Computed values

crystal	case	method	substitution energy [eV]
chalcopyrite silver aluminum sulfide	substitutional Na on the Ag site (Na_Ag), 1 of 10 replaced	PET-OMat-S (machine-learned potential)	-1.73